Calculated properties

Crystal, Symmetry, Method, Result
C14H13N2O6V, P-1, r2SCAN+rVV10, nearest-neighbour H–C distance 1.08 Å; nearest-neighbour C–O distance 1.30 Å; nearest-neighbour N–C distance 1.30 Å; minimum C–C interatomic distance 1.37 Å; nearest-neighbour V–O distance 1.59 Å
MoNi2Rh, Pnma, r²SCAN, number of electrons in occupied 4d states per Mo atom 5.2; occupied Mo 4d band centre relative to EF -3.35 eV; number of electrons in occupied 3d states per Ni atom 8.8; occupied Ni 3d band centre relative to EF -2.20 eV; number of electrons in occupied 4d states per Rh atom 8.2; occupied Rh 4d band centre relative to EF -3.38 eV
BiIn3Te2, "I4/mmm, tetragonal", r2SCAN+rVV10, R at λ = 450 nm 61 %; R at λ = 550 nm 56 %; R at λ = 633 nm 61 %; R at λ = 650 nm 62 %
CaW(PO4)2, "C2/m, monoclinic", r2SCAN+U, net magnetic moment μ 0.0 μB/atom
C8H12N8O5, "P-1, triclinic", r2SCAN+rVV10, density-of-states mass of conduction electrons 5.8 mₑ; effective conduction band density of states (300 K) 3.5e+20 cm^-3; energy difference between the first and second conduction bands 0.04 eV; hole eff. mass 11 mₑ; valence band DOS mass 9.9 mₑ; valence-band effective DOS at 300 K 7.8e+20 cm^-3
Ag2Cr3TaS8, P2/m, r²SCAN, energy separation to the next valence band of the same spin 0.03 eV
Mg2Ag5Sn, I4/mmm, r²SCAN, average Bader charge of Mg 1.57 e; average Bader charge of Ag -0.58 e; average Bader charge of Sn -0.24 e
ScNiSn, "Pnma, orthorhombic", r²SCAN, interband part of Im ε(ω) at a photon energy of 3 eV 12; interband part of Im ε(ω) at a photon energy of 5 eV 8.6